First-principles data

1. slab model of the orthorhombic Pca21 Hf0.5Zr0.5O2 (100) surface (free-standing, 6 cation layers), polar axis c, Hf and Zr in alternate planes, at -3% biaxial strain, bare: one-shot HSE06 on r2SCAN+rVV10 orbitals and geometries (remark: not checked against measurements) specific surface energy (mean of both faces, relative to the equally strained crystal) 1.49 J m-2, excess energy over the strain-free bulk monoclinic polymorph (P21/c) 522.7 meV per cation, E_rel of the parent bulk at equal strain (ref. unstrained bulk m-phase, P21/c) 151.1 meV per cation
2. free-standing (101) slab of monoclinic (P21/c) HfO2 with 8 cation layers, bare: one-shot HSE06 on r2SCAN+rVV10 orbitals and geometries (remark: not checked against measurements) specific surface energy (mean of both faces) 1.71 J m-2, total energy relative to the bulk m-phase (P21/c) 543.7 meV per cation